First-principles data

beta-TaNO, uniaxial ε_[001] = -3.6%, ε_⊥ = 0 by DFT-PBE => lowest ω_opt(Γ) (< 0 if imaginary) 127.1 cm⁻¹
Ba3NSb (Pm-3m), constrained to the Sr3NSb lattice by DFT (LDA) (remark: without LO-TO splitting) => top zone-centre optical mode 174 cm⁻¹
PtCu2 (P-3m1) by DFT-PBEsol => mean nearest-neighbor separation 2.534 Å, a-axis lattice constant 2.663 Å, lattice parameter c 6.240 Å, mean distance between the copper site and the 12 closest atoms 2.611 Å
BaB6 (Pm-3m), (111) in-plane biaxial strain of +3% by revPBE+D3(BJ) => E_strain 19.79 meV per atom, ⟨σ_∥⟩ (tension positive) 9.324 GPa
Mo3Co3Ge2Si (P-6) by DFT-PBEsol => average DOS within approximately ±0.2 eV of the Fermi level 1.293 states/eV per atom
Mg6S5Se (P3m1) by DFT-r2SCAN (remark: doubtful: it includes the strain energy of another functional's geometry) => E_f -1.63 eV per atom
Pb3Sn2S5 (C2/m) by DFT (LDA) => calculated band gap 0.00 eV
Fe2Co3Ni3 (Pmmm) by SevenNet-0 (machine-learned potential) => atomic volume 11.0 Å³ per atom